{"compound": "Ag2 Br6 Pt1", "space_group": "R-3, #148", "method": "HSE06 hybrid DFT", "theoretical least direct gap [eV]": 2.17, "theoretical band gap with spin-orbit coupling [eV]": 2.04, "theoretical least direct gap with spin-orbit coupling [eV]": 2.18}
{"compound": "S4 Sn1 Sr2", "space_group": "Pnma, #62", "method": "HSE06 hybrid DFT", "theoretical least direct gap [eV]": 3.55, "theoretical band gap with spin-orbit coupling [eV]": 3.53, "theoretical least direct gap with spin-orbit coupling [eV]": 3.53}
{"compound": "Am1 O8 Rb1 W2", "space_group": "C2/c, #15", "method": "HSE06 hybrid DFT", "theoretical least direct gap [eV]": 3.50}
{"compound": "As2 P1", "space_group": "C2/m, #12", "method": "HSE06 hybrid DFT", "theoretical least direct gap [eV]": 1.60, "theoretical band gap with spin-orbit coupling [eV]": 1.47}